Simulation summary

Q: What does r2SCAN-D4//ωB97X-D3(BJ) give for gaseous InH3(AsH3) (name: (arsine)trihydridoindium) (remark: not checked against measurements)?
A: The vertical ionization potential is 9.54 eV, the adiabatic ionization energy (AIE) with the cation as a loose complex of fragments is 7.33 eV, the adiabatic electron affinity (AEA) is 0.53 eV and the vertical electron detachment energy of the anion is 1.41 eV.

Task: estimate the PBE0-D3(BJ)//ωB97X-D3(BJ) result for gaseous HfF4(py) (name: tetrafluoro(pyridine)hafnium) (remark: not checked against measurements).
Answer: vertical ionization potential 10.61 eV, adiabatic ionization energy (AIE) with the cation as a loose complex of fragments 9.79 eV, VEA 0.51 eV, adiabatic electron affinity (AEA) 1.10 eV and vertical electron detachment energy of the anion 1.75 eV

Q: What does CCSD(T)//ωB97X-D3(BJ) give for gaseous SiCl2(OMe2) (name: dichloro(dimethyl ether)silicon) (remark: not checked against measurements)?
A: The vertical ionization potential is 8.63 eV, the adiabatic ionization energy is 7.67 eV, the adiabatic electron affinity (AEA) with the anion as a loose complex of fragments is 0.76 eV and the VDE (fragmented anion, loosely held together) is 1.62 eV.

Q: What does PBE0-D3(BJ)//ωB97X-D3(BJ) give for gaseous AlH(OH2) (name: aquahydridoaluminium) (remark: not checked against measurements; a structure keeps a stray imaginary mode)?
A: The vertical ionization potential is 6.99 eV, the adiabatic ionization energy is 6.73 eV and the adiabatic electron affinity (AEA) with the anion as a loose complex of fragments is 0.37 eV.

Task: estimate the B2GP-PLYP-D3(BJ)//ωB97X-D3(BJ) result for gaseous AlMe(NMe2)2 (name: bis(dimethylamido)(methyl)aluminium).
Answer: vertical ionization potential 7.72 eV

Q: What does B2GP-PLYP-D3(BJ)//ωB97X-D3(BJ) give for gaseous GeMe2(SiH3) (name: dimethyl(silyl)germanium) (remark: not checked against measurements)?
A: The vertical ionization potential is 7.29 eV, the adiabatic ionization energy is 6.46 eV, the VEA is 0.80 eV, the adiabatic electron affinity (AEA) is 1.55 eV and the vertical electron detachment energy of the anion is 2.17 eV.

Task: estimate the ωB97M-V//ωB97X-D3(BJ) result for gaseous RhOCl2 (name: dichlorooxorhodium) (remark: not checked against measurements).
Answer: vertical ionization potential 10.72 eV, VEA 3.06 eV, adiabatic electron affinity (AEA) 3.62 eV and vertical electron detachment energy of the anion 4.30 eV

Q: What does CCSD(T)//ωB97X-D3(BJ) give for gaseous SO2I2 (name: diiododioxosulfur) (remark: not checked against measurements)?
A: The vertical ionization potential is 9.96 eV, the adiabatic ionization energy (AIE) with the cation as a loose complex of fragments is 7.94 eV, the VEA is 2.16 eV, the adiabatic electron affinity (AEA) is 3.38 eV and the vertical electron detachment energy of the anion is 3.89 eV.

Q: What does PBE0-D3(BJ)//ωB97X-D3(BJ) give for gaseous SiO(OH)2 (name: dihydroxooxosilicon) (remark: not checked against measurements)?
A: The vertical ionization potential is 10.90 eV, the adiabatic ionization energy is 10.27 eV, the adiabatic electron affinity (AEA) is 0.67 eV and the vertical electron detachment energy of the anion is 1.90 eV.

Q: What does CCSD(T)//ωB97X-D3(BJ) give for gaseous Ru(C2H4)(CO)2 (name: dicarbonyl(ethylene)ruthenium) (remark: not checked against measurements)?
A: The vertical ionization potential is 8.33 eV, the adiabatic ionization energy is 7.32 eV, the VEA is 0.83 eV, the adiabatic electron affinity (AEA) is 1.52 eV and the vertical electron detachment energy of the anion is 2.89 eV.

Task: estimate the B2GP-PLYP-D3(BJ)//ωB97X-D3(BJ) result for gaseous CFBr (name: bromofluoromethylene).
Answer: vertical ionization potential 10.47 eV and adiabatic ionization energy 9.70 eV

Task: estimate the CCSD(T)//ωB97X-D3(BJ) result for gaseous ZrH3 (name: zirconium trihydride) (remark: not checked against measurements).
Answer: vertical ionization potential 7.66 eV, adiabatic ionization energy 7.42 eV and VEA 0.51 eV

Task: estimate the B2GP-PLYP-D3(BJ)//ωB97X-D3(BJ) result for gaseous GeF4(py) (name: tetrafluoro(pyridine)germanium) (remark: not checked against measurements).
Answer: vertical ionization potential 10.93 eV, adiabatic ionization energy (AIE) with the cation as a loose complex of fragments 9.79 eV, VEA 0.47 eV, adiabatic electron affinity (AEA) 1.20 eV and vertical electron detachment energy of the anion 1.75 eV

Q: What does r2SCAN-D4//ωB97X-D3(BJ) give for gaseous ZrCl(OH)3 (name: chlorotrihydroxozirconium) (remark: not checked against measurements)?
A: The vertical ionization potential is 10.36 eV.

Q: What does ωB97M-V//ωB97X-D3(BJ) give for gaseous VCp2 (name: bis(cyclopentadienyl)vanadium)?
A: The vertical ionization potential is 6.73 eV and the adiabatic ionization energy is 6.70 eV.

Task: estimate the CCSD(T)//ωB97X-D3(BJ) result for gaseous MoBr(CO)2 (name: bromodicarbonylmolybdenum) (remark: not checked against measurements; a ground state's spin is unsure).
Answer: vertical ionization potential 8.39 eV, adiabatic ionization energy 7.84 eV, VEA 2.21 eV and adiabatic electron affinity (AEA) 2.62 eV

Q: What does PBE0-D3(BJ)//ωB97X-D3(BJ) give for gaseous CHF2CF2 (name: 1,1,2,2-tetrafluoroethyl radical) (remark: not checked against measurements)?
A: The vertical ionization potential is 10.34 eV, the VEA is 0.37 eV and the vertical electron detachment energy of the anion is 2.42 eV.

Q: What does PBE0-D3(BJ)//ωB97X-D3(BJ) give for gaseous SiHMe2 (name: hydridodimethylsilicon) (remark: not checked against measurements)?
A: The vertical ionization potential is 7.73 eV, the adiabatic ionization energy is 6.77 eV, the VEA is 0.24 eV and the vertical electron detachment energy of the anion is 1.33 eV.

Q: What does B2GP-PLYP-D3(BJ)//ωB97X-D3(BJ) give for gaseous W(CO)4(NCMe) (name: (acetonitrile)tetracarbonyltungsten) (remark: not checked against measurements)?
A: The vertical ionization potential is 7.43 eV, the adiabatic ionization energy is 7.30 eV, the VEA is 1.07 eV, the adiabatic electron affinity (AEA) is 1.25 eV and the vertical electron detachment energy of the anion is 1.42 eV.

Q: What does CCSD(T)//ωB97X-D3(BJ) give for gaseous GaH2Me (name: dihydrido(methyl)gallium)?
A: The vertical ionization potential is 10.46 eV.

Task: estimate the CCSD(T)//ωB97X-D3(BJ) result for gaseous NbMe (name: methylniobium) (remark: not checked against measurements).
Answer: vertical ionization potential 6.83 eV, adiabatic ionization energy 6.69 eV and VEA 0.79 eV

Q: What does r2SCAN-D4//ωB97X-D3(BJ) give for gaseous SnMe(NMe2)2 (name: bis(dimethylamido)(methyl)tin) (remark: not checked against measurements)?
A: The vertical ionization potential is 6.42 eV, the adiabatic ionization energy is 6.21 eV, the VEA is 1.09 eV, the adiabatic electron affinity (AEA) is 1.81 eV and the vertical electron detachment energy of the anion is 2.09 eV.

Q: What does CCSD(T)//ωB97X-D3(BJ) give for gaseous Sr(allyl)2 (name: bis(allyl)strontium) (remark: not checked against measurements)?
A: The vertical ionization potential is 7.08 eV, the adiabatic ionization energy is 6.50 eV, the adiabatic electron affinity (AEA) is 0.51 eV and the vertical electron detachment energy of the anion is 0.72 eV.

Q: What does r2SCAN-D4//ωB97X-D3(BJ) give for gaseous SiHBr2I (name: dibromoiodosilane) (remark: this method's mean absolute error is over its lab check's limit)?
A: The vertical ionization potential is 9.58 eV.

Task: estimate the r2SCAN-D4//ωB97X-D3(BJ) result for gaseous Hf(OH)3 (name: trihydroxohafnium) (remark: not checked against measurements).
Answer: vertical ionization potential 6.76 eV, adiabatic ionization energy 6.46 eV, VEA 0.14 eV, adiabatic electron affinity (AEA) 0.34 eV and vertical electron detachment energy of the anion 0.97 eV

Task: estimate the r2SCAN-D4//ωB97X-D3(BJ) result for gaseous ReO2(OMe) (name: methoxodioxorhenium) (remark: not checked against measurements).
Answer: vertical ionization potential 8.97 eV, adiabatic ionization energy 8.77 eV, VEA 0.92 eV, adiabatic electron affinity (AEA) 1.57 eV and vertical electron detachment energy of the anion 2.11 eV

Q: What does r2SCAN-D4//ωB97X-D3(BJ) give for gaseous EtCOMe (name: 2-butanone) (remark: this method's mean absolute error is over its lab check's limit)?
A: The vertical ionization potential is 9.27 eV.

Q: What does PBE0-D3(BJ)//ωB97X-D3(BJ) give for gaseous dmae (name: 2-dimethylaminoethoxyl radical) (remark: not checked against measurements)?
A: The vertical ionization potential is 8.09 eV, the adiabatic ionisation energy to the rearranged cation is 5.05 eV, the VEA is 1.32 eV and the vertical electron detachment energy of the anion is 1.85 eV.

Task: estimate the CCSD(T)//ωB97X-D3(BJ) result for gaseous GaH3(OH2) (name: aquatrihydridogallium) (remark: not checked against measurements).
Answer: vertical ionization potential 10.42 eV, adiabatic ionization energy 9.27 eV, adiabatic electron affinity (AEA) with the anion as a loose complex of fragments 0.22 eV and VDE (fragmented anion, loosely held together) 1.37 eV

Q: What does ωB97M-V//ωB97X-D3(BJ) give for gaseous GeFI3 (name: fluorotriiodogermane)?
A: The vertical ionization potential is 9.85 eV.

Task: estimate the B2GP-PLYP-D3(BJ)//ωB97X-D3(BJ) result for gaseous Ga(SiH3)2 (name: bis(silyl)gallium) (remark: not checked against measurements).
Answer: vertical ionization potential 7.06 eV, adiabatic ionization energy 6.14 eV, VEA 1.07 eV, adiabatic electron affinity (AEA) 1.80 eV and vertical electron detachment energy of the anion 2.44 eV

Q: What does B2GP-PLYP-D3(BJ)//ωB97X-D3(BJ) give for gaseous CuF(OH) (name: fluoro(hydroxo)copper) (remark: not checked against measurements)?
A: The vertical ionization potential is 11.40 eV.